Compound, Space group, System, Functional, Remark, Result
TiRhPdGa, F-43m, -, WC, -, density of states within about 0.2 eV of the Fermi level 0.871 states/eV per atom; mean Fermi velocity 2.694 10⁵ m/s
TaMo6, Fmmm, -, DFT-HSE06, -, density of states within about 0.2 eV of the Fermi level 0.413 states/eV per atom
monoclinic CoPtSi2, #4, -, LAK, -, density of states within about 0.2 eV of the Fermi level 0.366 states/eV per atom
Nb5Ni2, I4/mmm, -, r2SCAN+rVV10, -, density of states within about 0.2 eV of the Fermi level 0.975 states/eV per atom
tetragonal AgTi2, #139, "ε_[001] = -0.75%, uniaxial", DFT-HSE06, -, "density of states within about 0.2 eV of the Fermi level 0.369 states/eV per atom; mean Fermi velocity 5.360 10⁵ m/s; energy relative to the unstrained cell 0.198 meV/atom; uniaxial stress, positive in tension -0.343 GPa"
6R-S2Ta, -, "-4.5% biaxial strain in (0001), no Poisson relaxation", rev-vdW-DF2, -, "density of states within about 0.2 eV of the Fermi level 0.524 states/eV per atom; energy relative to the unstrained cell 65.30 meV/atom; mean in-plane stress, positive in tension -12.90 GPa"
ScAg4Sn, F-43m, -, WC, -, density of states within about 0.2 eV of the Fermi level 0.672 states/eV per atom
orthorhombic MoO3Sr, -, [100]–[001] shear strain: +6.75%, r2SCAN+SOC, -, density of states within about 0.2 eV of the Fermi level 0.414 states/eV per atom
Zr2Co3NiSi4, C222, -, DFT-PBEsol, doubtful, density of states within about 0.2 eV of the Fermi level 0.606 states/eV per atom
tetragonal GeV8, #139, in the unit cell of Mn8Ge, r2SCAN+rVV10, -, density of states within about 0.2 eV of the Fermi level 0.978 states/eV per atom
rhombohedral AgAl2Cu3Ni2, #160, -, DFT-PBEsol, -, density of states within about 0.2 eV of the Fermi level 0.393 states/eV per atom
MoPt5Cu4, P4/mmm, "+2% biaxial strain in the (001) plane, other dimensions held", DFT-r2SCAN, -, "density of states within about 0.2 eV of the Fermi level 0.728 states/eV per atom; energy relative to the unstrained cell 15.87 meV/atom; mean in-plane stress, positive in tension 8.834 GPa"
hexagonal NiSb2W, #194, -, DFT-r2SCAN, -, density of states within about 0.2 eV of the Fermi level 0.384 states/eV per atom; shear modulus (Hill average) 67.27 GPa; Young's modulus (Hill average) 173.6 GPa; elastic constant C11 189.4 GPa; elastic constant C12 91.74 GPa; elastic constant C13 116.8 GPa
cubic Co7In, #225, -, DFT (LDA), -, density of states within about 0.2 eV of the Fermi level 1.600 states/eV per atom; spin polarisation near the Fermi level -69.27 %; largest spin moment on one atom 1.500 μB
rhombohedral NiPt2Si3, #160, -, DFT-HSE06, -, density of states within about 0.2 eV of the Fermi level 0.288 states/eV per atom
Au2AgSb, P4/mmm, -, DFT-HSE06, -, density of states within about 0.2 eV of the Fermi level 0.303 states/eV per atom
tetragonal Ga6NiSr, #123, -, DFT-HSE06, -, density of states within about 0.2 eV of the Fermi level 0.250 states/eV per atom; shear modulus (Hill average) 37.31 GPa; Young's modulus (Hill average) 95.11 GPa; elastic constant C11 128.5 GPa; elastic constant C12 25.93 GPa; elastic constant C13 46.23 GPa
ε-Au3In, -, "+2.25% biaxial strain in (001), no Poisson relaxation", SOGGA, -, "density of states within about 0.2 eV of the Fermi level 0.323 states/eV per atom; mean in-plane stress, positive in tension 6.341 GPa"
tetragonal Sb4Ta3, #139, -, DFT-r2SCAN, -, density of states within about 0.2 eV of the Fermi level 0.412 states/eV per atom
trigonal NbSSe5Ti2, #156, "(0001) biaxial strain, ε = +2%", DFT-r2SCAN, -, density of states within about 0.2 eV of the Fermi level 0.445 states/eV per atom
rhombohedral BaIrLa2, #166, -, LDA (VWN), -, density of states within about 0.2 eV of the Fermi level 0.911 states/eV per atom
hexagonal Co3In3Pd2, #189, -, MGGAC, -, density of states within about 0.2 eV of the Fermi level 0.472 states/eV per atom; spin polarisation near the Fermi level -33.01 %; largest spin moment on one atom 1.780 μB
rhombohedral Ge3Ta5Ti, #146, "(0001) biaxial strain, ε = +1.6%", r2SCAN+SOC, -, density of states within about 0.2 eV of the Fermi level 0.435 states/eV per atom
trigonal BIn3N2P2, #156, under 6 GPa, AM05, -, density of states within about 0.2 eV of the Fermi level 0.102 states/eV per atom